compound & symmetry & theory & theoretical density [g/cm3] & energy relative to competing phases [meV atom⁻¹] & cohesive energy (E_coh) [eV/atom] \\
\hline
BaZn(CO3)2 & R-3, rhombohedral & r2SCAN+rVV10 & 4.40 & 28 & 5.67 \\